formula, case, theory, remark, molybdenum 3d5/2 electron binding energy below the Fermi level after calibration against a single experimental peak [eV], ΔEB(Mo 3d5/2) relative to the substrate line [eV]
Mo(110)-(2×1) with 0.5 ML of O in threefold hollow sites, "surface Mo atom (bonded to O and 10 Mo, and to N and C of the adsorbate; 1.1 Å below the adsorbate-free surface's top heavy atom) beside reacted imidazole (split into C3H3N2 (on Mo) and H (on Mo)), surface coverage 0.89 nm⁻²", RPBE ΔSCF on r²SCAN+rVV10 geometries, "its lab check passed, but had no case like this; other products may be lower", 228.19, 0.29